Simulation summary

tetragonal lead tin fluoride | HSE06 | computed smallest direct gap: 4.38 eV | computed Eg^SOC: 4.13 eV; vs experimental value: PbSnF4 (fluorite, Fm-3m): band gap 3.5 eV (quenched to room temperature)
tetragonal AcBi2Hg (P4/mmm) | r²SCAN+rVV10 | compression modulus: 54 GPa
NbMo4 (C2/m) | r2SCAN | volume: 16.1 Å^3/atom
Ba7SrBi16O48 (P-31m) | HSE06 | computed Eg^SOC: 2.83 eV